PBEsol on HSE06 geometries predicts that nitrogen-site germanium in wurtzite gallium(III) nitride (space group P63mc) (charge +1, spin 1, about C3v symmetry, nucleus: Ga with 4 N at 1.94 to 1.96 Å, 3.75 Å from the atom with the most spin, mean of 3 alike) (remark: the isotropic part lacks core polarization) has an isotropic hyperfine parameter a(⁶⁹Ga) of -8.07 MHz and a ⁶⁹Ga anisotropic hyperfine parameter b (A∥ = a + 2b) of 0.27 MHz. DD-PBE0 on HSE06 geometries gives oxygen-site fluorine neighboring an interstitial fluorine atom in IGZO (InGaZnO4) (space group P2/m) (Ga and Zn ordered in rows, charge +2, spin 1, on the O site with 2 Ga and 2 Zn at a mean 1.99 Å, about C1 symmetry, nucleus: Ga with 5 O at 1.87 to 2.07 Å, 1.94 Å from the atom with the most spin) (remark: the defect's images may have set the spin's place; the isotropic part lacks core polarization) an isotropic hyperfine parameter a(⁶⁹Ga) of -35.6 MHz and a ⁶⁹Ga anisotropic hyperfine parameter b (A∥ = a + 2b) of 0.41 MHz. HSE06 hybrid DFT gives gallium-site silicon neighboring a gallium vacancy in beta-gallia (charge -1, spin 1/2, on the Ga site with 4 O at a mean 1.84 Å and the Ga site with 4 O at a mean 1.84 Å, about Cs symmetry, nucleus: Ga with 4 O at 1.84 Å, 4.24 Å from the atom with the most spin) (remark: this charge is never the stable one; the isotropic part lacks core polarization) an isotropic hyperfine parameter a(⁶⁹Ga) of 5.86 MHz and a ⁶⁹Ga anisotropic hyperfine parameter b (A∥ = a + 2b) of 3.22 MHz.